formula	system	theory	remark	binding energy of the Ti 2p3/2 photoemission line (zero at the Fermi level, calibrated using one measured line) [eV]
bare (100) face of TiN	surface Ti atom (bonded to 5 N, and to O of the adsorbate; 0.3 Å above the adsorbate-free surface's top heavy atom) beside intact adsorbed MoOCl4, coverage 0.86 per nm²	RPBE ΔSCF on r2SCAN+rVV10 geometries	its lab check passed, but had no case like this; partly dissociated, with a bond stretched by over 18%; may be in another magnetic state; its calibration, in a metal, may not carry over; may include a change of magnetic state	455.03